DFT (r2SCAN) predicts that triclinic Cu3P2O8 [P-1, triclinic] (remark: not the ground state) has a bulk modulus K of 79 GPa.

DFT (r2SCAN) predicts that tetragonal Hf2FeIr2NiAl2 [P-4m2, tetragonal] has a bulk modulus K of 195 GPa.